Compound	Space group	System	Functional	Remark	D(E) averaged from about 0.4 eV below to about 0.4 eV above EF [states/eV per atom]
HfTaV4	R-3m	(11-20) plane strained biaxially by -4.5%	PBE	doubtful	1.319